DFT results

- (210)-oriented FeNiSi surface (Pnma), slab: large: learned potential, on a structure that it relaxed and DFT didn't Cl adsorption energy from a machine-learned potential (geometry optimized with that potential, not DFT) -1.19 eV, OH adsorption energy E$_{ads}$ by machine-learned force field (MLFF-optimised geometry, not re-optimised with DFT) -0.58 eV, MLIP adsorption energy of Cl relative to that of OH (MLIP-relaxed structure, no DFT relaxation) -0.619 eV